Computed values

r²SCAN ΔSCF on r²SCAN+rVV10 geometries gives a Cl atom (bonded to W, and to Ti of the surface; one of 4 alike) of intact adsorbed WCl5 on bare TiN(100) (coverage 0.86 per nm²) (remark: not checked against measurements) a BE(Cl 2p3/2) + Φ(adsorbate-free surface) − BE(Cl 2p3/2, Cl bonded to H in HCl gas) of -5.49 eV, a Cl 2p3/2 BE shift, initial-state part (adsorbate-free surface WF added, reference: Cl bonded to H in gas-phase HCl) of -1.69 eV and a Cl 2p3/2 BE shift due to final-state effects, referenced to Cl bound to H in HCl vapor (WF of the adsorbate-free surface added to the BE) of -3.80 eV.

r²SCAN+rVV10 predicts that a free-standing (101) film of 5 cation layers cut from tetragonal (P42/nmc) HfO2 (indexed on a 3.6 × 3.6 × 5.2 Å cell, with 4 × (O replaced by 2 F) on each face per 45 Å² cell) (remark: not checked against measurements; it may have no barrier to the lower form; only metastable) has an excess energy over the most stable geometry identified for the same slab of 53 meV per cation and a magnitude of the vacuum potential step across the slab of 0.02 eV.

r²SCAN + harmonic transition-state theory predicts that migration of the F interstitial in tetragonal RuO₂ (space group P4₂/mnm, #136) (HF/H₂ atmosphere with 1 bar of each gas, along the fastest direction [001], extrapolated from the dilute regime assuming no compound forms) (remark: not checked against measurements; run without spin, though r2SCAN would give the crystal moments; one saddle of the network is mostly a move of host atoms, with an assumed prefactor; an unconverged hop may be higher; a lower path may have been missed) has a common logarithm of the permeability coefficient in atoms per metre per second at 100 °C of -45.7, a common logarithm of the permeability coefficient in atoms per metre per second at 400 °C of -17.5 and a common logarithm of the permeability coefficient in atoms per metre per second at 800 °C of -4.4.

transition-state theory on RPBE with r²SCAN+rVV10's prefactor gives a single Co adatom on two layers of pseudomorphic Pt on Ir(111) (remark: not checked against measurements; the added element's arrangement is assumed; only a scale, as the barrier is under 3 kT) a per-path rate constant for hopping in the lowest-barrier direction at 400 °C of 1.4e+11 s⁻¹.

harmonic transition-state theory on optB88-vdW//rev-vdW-DF2 predicts that HF* → F* + H* on F-precovered Rh(111) (11.9 F atoms/nm²) (in-plane cell area 1.01 nm²) (remark: the same calculation in rev-vdW-DF2 missed its lab check on clean surfaces' barriers; the barrier may be too high, as the path starts above the reactants' lowest state; a lower path, on which other bonds change too, may exist; only an estimate, as no saddle converged) has a log10 of the site-normalized backward rate constant in s⁻¹ at unit coverages, 300 °C of 11.4 and a log10(reaction probability per collision from the gas) at 300 °C, site blocking by the layer ignored of -19.0.

DFT (PBEsol) predicts that the band of the Si-O stretch of OH bonded to Hf and Si (one mode per cell) at the reacting site after the step O-Hf(OMe)3* → O-HfH(OMe)2* + H2C=O (earlier: Hf(OMe)4 monomer binds at O-H and loses OMe as MeOH) on α-cristobalite SiO₂(101) slab bearing 4.9 single silanols (≡Si-OH) per square nanometer of surface (in-plane cell area of 1.6 nm²) (remark: such values missed their lab check in r2SCAN+rVV10; another conformer than in r2SCAN+rVV10; the product may have lower forms) has a harmonic frequency of 805 1/cm.

DD-PBE0 on HSE06 geometries gives Pd at the Ga position (PdGa) in hexagonal GaN (charge 0, spin 3/2, about C3v symmetry, nucleus: Ga with 4 N at 1.93 to 1.95 Å, 3.2 Å from the atom with the most spin, mean of 3 alike) a Voronoi atomic spin population ρ of 0.005 electrons.

DFT (r2SCAN) predicts that an O atom (bonded to 4 Zn; 3.97 Å from the defect) at interstitial H (charge -1; as a hydroxyl; nearest metals Zn at 2.4 Å, Zn at 2.7 Å, Zn at 2.7 Å, In at 2.8 Å and In at 2.9 Å) in amorphous indium-zinc oxide (1:3 In:Zn) (remark: not checked against measurements; a learned potential made the glass; it may ionize in a larger cell; metals trap two of the electrons, and in HSE06 such forms are almost never as stable as charge +1; includes a lasting rearrangement of the glass; without the cell's charged background, about 0.2 eV higher per unit of positive charge; with the core hole its sign may differ) has a ΔEB(O 1s, initial state) with respect to the pristine-film O average of 0.09 eV and an initial-state O 1s core-level binding energy shift relative to the same atom in the defect-free structure of -0.01 eV.

transition-state theory with Eckart tunneling on ωB97M-V//ωB97X-D3(BJ) predicts that the gas-phase protolysis WHCp2I + HI → WCp2I2 + H2 (remark: this method missed its lab check on rates) has a log10 k_HPL at 100 °C (k in cm³/molecule/s) of -29.4, a log10 k_HPL at 200 °C (k in cm³/molecule/s) of -25.9, a log10 k_HPL at 300 °C (k in cm³/molecule/s) of -23.6 and a log10 k_HPL at 400 °C (k in cm³/molecule/s) of -21.9.

HISS gives a regular Si-Si bond near the interface of SiO2 on Si(001) (model 3) (1.6 Å into the Si from interface 1, total charge 0, reaction: Si-Si + H2S → Si-SH + H-Si) (remark: one path at one site in one model; an end point may not be fully relaxed; the products have a lower arrangement; not checked against measurements) an EFS relative to neutral site + H₂S(g) of 2.06 eV.

r²SCAN+rVV10//rev-vdW-DF2 gives Al/Ru-terminated RuAl(110) with adsorbed CH₃C(CH₃)C(CH₃)CH₃ (remark: the same calculation in rev-vdW-DF2 missed its lab check on binding energies; the slab's lower magnetic state isn't used) a harmonic ΔG_ads at 200 °C, 10 Pa of 0.07 eV, a harmonic ΔG_ads at 300 °C, 10 Pa of 0.37 eV and a harmonic ΔG_ads at 400 °C, 10 Pa of 0.67 eV.

HSE06 on r²SCAN+rVV10 geometries predicts that a slab model of the tetragonal ZrO₂ (001) surface (P42/nmc, free-standing, 6 cation layers) (indices for (a, b, c) = (3.6, 3.6, 5.2) Å, substitutional NH on O sites, 2 per 26 Å² on each side) (remark: not checked against measurements; the bare film is only metastable; sensitive to the arrangement of H) has an ionisation potential shift relative to the clean slab (measured from the bulk valence band maximum, averaged over the two faces) of -2.05 eV.

hybrid DFT (HSE06) gives the vacancy-Li pair (VN–LiAl) in wurtzite AlN (charge +2, spin 1/2, about Cs symmetry, nucleus: N with 3 Al at 1.82 to 1.85 Å and 1 Li at 1.86 Å, 3.31 Å from the atom with the most spin, mean of 2 alike) a ¹⁴N HFC principal value Aii (lowest in magnitude) of 0.85 MHz, a ¹⁴N A-tensor eigenvalue of intermediate magnitude of 0.90 MHz, a principal ¹⁴N hyperfine coupling constant of largest magnitude of 8.51 MHz and a core polarisation term of the ¹⁴N isotropic HFCC of -2.44 MHz.

binary-encounter-Bethe (BEB) theory on G0W0 levels//ωB97X-D3(BJ) predicts that gaseous N2F2 (name: difluorodiazene) (remark: not checked against measurements) has a total electron impact ionisation cross-section at 15 eV of 0.0701 Å², a total electron impact ionisation cross-section at 20 eV of 0.711 Å², a total electron impact ionisation cross-section at 30 eV of 2.33 Å², a total electron impact ionisation cross-section at 50 eV of 4.20 Å², a total electron impact ionisation cross-section at 70 eV of 5.01 Å² and a total electron impact ionisation cross-section at 100 eV of 5.38 Å².

optB86b-vdW on r²SCAN geometries gives dissolved Ti in cubic HfC (space group Fm3̄m, #225) (rich limits from the elemental reference phases or the onset of spontaneous vacancy formation, neglecting secondary compound phases) (remark: not checked against measurements) an equilibrium activation energy for diffusion by the interstitial mechanism, relative to its most stable site (Hf-rich limit) of 8.99 eV and an equilibrium activation energy for diffusion by the interstitial mechanism, relative to its most stable site (C-rich limit) of 10.41 eV.

optB88-vdW//rev-vdW-DF2 gives a single H atom bound to the Mo(110) slab already carrying 2.3 C2H5C5H4 fragments per nm² (in-plane cell area 1.75 nm²) (remark: the same calculation in rev-vdW-DF2 missed its lab check on clean surfaces; the clean surface's cell may differ in width) a ΔΔE_ads vs. clean surface (positive = weaker binding) of 0.01 eV.

hybrid DFT (HSE06) predicts that Co on Ge's site in diamond-cubic Ge (space group Fd-3m) (at the measured lattice, charge -2, spin 3/2, about Td symmetry, nucleus: Ge with 4 Ge at 2.44 to 2.46 Å, 10.11 Å from the atom with the most spin, mean of 12 alike) (remark: the isotropic part lacks core polarization) has an a_iso(⁷³Ge) of -0.86 MHz and an anisotropic ⁷³Ge hyperfine coupling constant b (A∥ = a + 2b) of -0.04 MHz.

optB86b-vdW gives a monolayer of SnSe₂ atop a polar In₂Te₃ monolayer isostructural with α-In₂Se₃ (2×2/√3×√3 supercell rotated by 30°, polar layer strained to match, change as the dipole flips from pointing away from SnSe₂ to pointing toward it) (remark: not checked against measurements; rough, as the gap is nearly or fully closed; sensitive to the choice of valence shells) an energy change per unit area of 0.38 meV/Å².

DFT (r2SCAN) predicts that N on C's site next to O on C's site in 4H-SiC (space group P63mc) (on the hexagonal site of C and the hexagonal site of C, net spin 0 μB at charge +3 and 1 μB at charge +2) (remark: the pair isn't bound at some charges; such values missed their lab check) has an energy released on relaxing charge state +3 from the equilibrium geometry of charge state +2 to its own of 1.10 eV, a dimensionless Huang–Rhys coupling constant S for the defect relaxing in charge state +3 from its charge +2 geometry of 22, an accepting-mode phonon energy ħΩ for charge state +3, along the +3/+2 configuration coordinate of 48 meV, an energy released on relaxing charge state +2 from the equilibrium geometry of charge state +3 to its own of 0.46 eV, a dimensionless Huang–Rhys coupling constant S for the defect relaxing in charge state +2 from its charge +3 geometry of 9.0 and an accepting-mode phonon energy ħΩ for charge state +2, along the +3/+2 configuration coordinate of 44 meV.

rev-vdW-DF2 predicts that CH₃CH₂CH₂CH adsorbed on Al/Cu-terminated η2-CuAl(001) (axes b < c < a) (remark: this method missed its lab check) has a formation energy ΔEf with respect to gaseous CH₄ and H₂ of 2.48 eV.

HSE06 on r²SCAN geometries gives an O atom (bonded to 1 Ga and 3 Zn; 2.84 Å from the defect) at interstitial H (charge -1; as a hydroxyl; nearest metals Zn at 2.4 Å, Zn at 2.5 Å, Ga at 2.6 Å, Ga at 2.7 Å and Zn at 2.7 Å) in amorphous gallium-zinc oxide (1:1 Ga:Zn) (remark: such values missed their lab check; a learned potential made the glass; metals trap two of the electrons; includes a lasting rearrangement of the glass) a ¹⁷O quadrupolar coupling constant C_Q of -2.56 MHz.

hybrid DFT (HSE06) predicts that a Ge dangling bond (backed by two Si and one Ge) near the interface of SiO2 on relaxed Si0.25Ge0.75(001) (0.9 Å into the Si0.25Ge0.75 from interface 1, total charge 0, reaction: Ge• + H2 → Ge-H + H) (remark: one path at one site in one model; this method missed its lab check) has a total-energy change from separated reactants to separated products of 1.28 eV.

RPBE predicts that diffusion of the pair of substitutional Cu and a vacancy on Si sites along the (211) twin boundary in C11b WSi2 (remark: not checked against measurements) has a defect segregation energy, E_seg, from the WSi₂ bulk to the boundary (negative for attraction) of -1.11 eV.

binary-encounter-Bethe (BEB) theory on G0W0 levels//ωB97X-D3(BJ) predicts that gaseous In(CH2tBu)Cl2 (name: dichloro(neopentyl)indium) (remark: not checked against measurements) has a total electron impact ionisation cross-section at 12 eV of 0.471 Å², a total electron impact ionisation cross-section at 15 eV of 3.38 Å², a total electron impact ionisation cross-section at 20 eV of 9.21 Å², a total electron impact ionisation cross-section at 30 eV of 17.3 Å², a total electron impact ionisation cross-section at 50 eV of 23.9 Å² and a total electron impact ionisation cross-section at 70 eV of 25.2 Å².

HSE06 ΔSCF gives a Hf atom (bonded to 6 O at 1.99 to 2.23 Å; 4.7 Å from the defect's centre; 1.6 Å into the amorphous HfO2 from the interface) at an O vacancy with added H (charge +3; 1.2 Å into the amorphous HfO2 from the interface) in a stack of amorphous HfO2 on amorphous Al2O3 (remark: atoms' shifts narrowly missed their lab check; one small model of the interface; includes a wider rearrangement of the stack; atoms move off their sites; the passivant doesn't stay bonded at the defect; the frozen core made Hf's shifts 21% too large in test molecules) a Hf 4f core-level shift (CLS) referenced to the same atom in the defect-free cell of 0.22 eV.

r²SCAN ΔSCF on r²SCAN+rVV10 geometries gives an N atom (in C6H14N; bonded to 2 C, and to Ga of the surface) of the adsorbed product of the step SiH3(NiPr2) → SiH3* + NiPr2* on bare GaAs(110) (coverage 0.74 per nm²) (remark: not checked against measurements; the product may have lower forms) a N 1s photoelectron binding-energy shift ΔEb, taking N bonded to 2 C and Si in gaseous SiH₃(NiPr₂) as zero of -1.87 eV, a N 1s initial-state shift with respect to N bound to 2 C and Si in the gas-phase SiH₃(NiPr₂) molecule of 0.27 eV and a relaxation part of the N 1s core-level binding-energy shift relative to N with 2 C and Si neighbors in isolated gas-phase SiH₃(NiPr₂) of -2.14 eV.

hybrid DFT (HSE06) gives Os at the In position (OsIn) in bixbyite In₂O₃ (charge +1, spin 1, on the In site with 6 O at a mean 2.18 Å, about Ci symmetry, nucleus: In with 6 O at 2.13 to 2.24 Å, 3.36 Å from the atom with the most spin, mean of 2 alike) (remark: rough, as it's sensitive to the k-mesh; the isotropic part lacks core polarization) an A_iso(¹¹⁵In) of -5.62 MHz and a ¹¹⁵In dipolar hyperfine coupling T (A∥ = A_iso + 2T) of 0.66 MHz.

rev-vdW-DF2//r²SCAN+rVV10 predicts that the etch step (*Si)2(*SiH)SiH + H2O(g) + H2O(g) → (*Si)2SiH(OH) + *SiH2 + H2O(g) (H2O breaking the Si-Si dimer bond, with a second H2O as the proton's relay) on Si(100)-(2×1):H with one H on each dimer atom (surface area of 1.18 nm² per cell) (remark: r2SCAN+rVV10 missed its lab check on barriers) has a ΔE‡ relative to the adsorbed state of 1.16 eV and an overall activation energy with desorption included, taken as the largest climb from any state to a later one of 1.16 eV.

optB86b-vdW on r²SCAN geometries predicts that Au migration by the vacancy mechanism in OsAl (space group Pm-3m) (on Al's site, paired with a vacancy of Al) (remark: not checked against measurements; a lower, disordered structure isn't counted; an upper bound; activation energies built on it missed their lab check) has a migration barrier in all three dimensions of 4.04 eV and an energy of the highest solute–vacancy exchange transition state above the lowest-energy solute–vacancy pair of 0.99 eV.

PBEsol on r²SCAN geometries gives an added Hf atom in a-Ru₄₆W₂₈N₂₆ (initially placed in the largest voids and relaxed, averaged over sites) (remark: the same calculation in r2SCAN missed its lab check; a learned potential made the glass; single hops understate the barrier to diffusion) a lowest barrier for a single hop of 1.81 eV and an insertion energy at the transition state of the easiest hop, with respect to bulk Hf of -0.26 eV.

r²SCAN molecular dynamics predicts that one impact of a neutral 25 eV Ar atom on F-covered W(110) (14.2 F nm⁻², added to the bare surface) (incident along the normal, aimed at a point 0.1 Å from the middle of the widest gap between the top atoms, on a line that passes 1.92 Å from F 1.6 Å above the top and 1.74 Å from F 1.2 Å above the top, slab at 0 K, depths below the host's highest atom, negative above it) (remark: one trajectory, not a mean) has a projectile kinetic energy at 40.9 fs of 5.45 eV, a projectile kinetic energy at 51.5 fs of 7.71 eV, a projectile kinetic energy at 61.9 fs of 8.58 eV, a projectile kinetic energy at 71.9 fs of 8.92 eV, a projectile kinetic energy at 81.7 fs of 9.00 eV and a projectile kinetic energy at 91.6 fs of 9.00 eV.

DFT (PBEsol) gives randomly placed Cu atoms on Ru sites in hexagonal Ru (space group P6₃/mmc, #194) (defect-to-lattice-site ratio 3.1:100) a root-mean-square displacement of atoms from their ideal lattice positions of 0.01 Å and a largest principal strain against the perfect crystal at equal volume, in any cell, uncertain by up to 2 points of 0.1 %.